Calculated properties

LaRuSi (P4/nmm) by DFT (PBEsol) -> elastic constant C33 86.39 GPa, elastic constant C44 22.50 GPa, Poisson's ratio (Hill average) 0.273, longitudinal speed of sound in a polycrystal 4.373 km/s, transverse speed of sound in a polycrystal 2.445 km/s, elastic Debye temperature 294.9 K
Sr4As2ClBr (P2/m), -1% biaxial strain in the (100) plane by PET-MAD-S 1.6 (machine-learned potential) -> energy relative to the unstrained cell 1.613 meV/atom, mean in-plane stress, positive in tension -0.763 GPa